DFT results

CuSbS3 in No. 14 by r2SCAN+rVV10 → E_f -0.13 eV per atom
HfTa2N4 in No. 63 by DFT-r2SCAN → E_f -1.45 eV per atom
Ag2Ga2TeSe3 in C2 by r2SCAN+rVV10 → E_f -0.45 eV per atom
Pd12Cu6Sn in R-3 by DFT-r2SCAN → E_f -0.16 eV per atom
ScPdSn in No. 190 by DFT-r2SCAN → E_f -0.88 eV per atom
SbAs3Se6 in P21/m by r2SCAN+rVV10 → E_f -0.15 eV per atom
SiAs in No. 164 by r2SCAN+D4 → E_f -0.10 eV per atom
Y3AlO6 in No. 36 by r2SCAN+rVV10 → E_f -3.79 eV per atom
La8MgIr24Ga15 in No. 35, treated as non-magnetic by DFT-r2SCAN → E_f -0.73 eV per atom
anti-ThCr2Si2-type Er2BiO2 by DFT-r2SCAN → E_f -3.00 eV per atom
LaZnGa in P63mc by r2SCAN+rVV10 → E_f -0.62 eV per atom
CaC2O2N2 in R3c by r2SCAN+rVV10 → E_f -1.40 eV per atom